DFT results

crystal, symmetry, case, method, computed band-gap energy [eV]
orthorhombic ordered Cs0.5Rb0.5AuO, #71, -, r2SCAN+D3(BJ)-ATM, 1.74
Ru2RhCo3, P3m1, -, r²SCAN, 0.00
tetragonal ScNbGe, #139, "(001) face, 7.4 Å slab", HSE12, 0.00
ScHfN2, R-3m, "(11-20) surface, 9.5 Å film", PBEsol, 0.00